Simulation summary

splitting of CH₃NH* into co-products CH₃* and NH* on the (10-15) face of ruthenium; r2SCAN+rVV10//rev-vdW-DF2 (remark: not checked against measurements); reaction energy (each species adsorbed separately): -0.56 eV
Ti(C₂H₅)F₃(a) → TiF₃(a) + C₂H₅(a) at the Al-terminated Al₃Ti(110) surface; rev-vdW-DF2 (remark: this method puts whole depositions too far uphill); reaction energy (each species adsorbed separately): 0.60 eV
B–Br bond cleavage in adsorbed BBr on Mo(110), leaving B* and Br*; RPBE//rev-vdW-DF2 (remark: not checked against measurements); reaction energy (each species adsorbed separately): -0.74 eV
otherwise clean Ge(001)-2×1, strained by +1.5% in its plane, reaction BH2* → BH* + H* (decomposition of an adsorbed fragment; the group's H moves to a surface Ge atom that is three or more bonds from its site, and its B atom bonds to a surface Ge atom that is bonded to its site) at the two atoms of one dimer (Ge-BH2 and Ge-H), 2.64 nm² cell; HSE06-D3(BJ)//r2SCAN+rVV10 (remark: not checked against measurements; the surface rearranged as it relaxed); reaction energy: 0.59 eV; reaction energy (to the product, at the best site found): 0.19 eV
amorphous Al2O3 with 7.2 OH per nm², reaction ZnEt2 → ZnEt* + Et* (ZnEt2 = diethylzinc), 1.11 nm² cell; r2SCAN+rVV10 (remark: not checked against measurements; one patch of a glass that a learned potential made; other bonds change too; the product is barely a minimum; the slab has a lower form); reaction energy (from the separated reactants to the adsorbed products): 0.08 eV
AlF* + H* → Al* + HF* on Al/Ni-terminated NiAl(110); r2SCAN+rVV10//rev-vdW-DF2 (remark: this method puts whole depositions too far uphill); reaction energy (each species adsorbed separately): 2.72 eV
the reaction HN(CH3)2* → N(CH3)2* + H* on Si-terminated C49-TiSi2(021) (axes a < c < b); RPBE//rev-vdW-DF2 (remark: not checked against measurements); reaction energy (each species adsorbed separately): -0.11 eV
reaction CoCp(CO)2* + H* → Co(CO)2* + CpH* on Co/Si-terminated CoSi2(110); r2SCAN+rVV10//rev-vdW-DF2 (remark: this method puts whole depositions too far uphill); reaction energy (each species adsorbed separately): -0.86 eV